First-principles data

Formula & Symmetry & Case & Theory & Result \\
\hline
rhombohedral Nb$_2$CN & R$\bar{3}$m & (11$\bar{2}$0) slab, 7.8 Å thick film & DFT (PBEsol) & surface energy per unit area 2.96 J/m2 \\
rhombohedral Sr$_2$Cl$_2$BrI & R3m & (11$\bar{2}$0) slab, 4.8 Å thick film & DFT (PBE) & calculated band gap E$_g$ 4.09 eV \\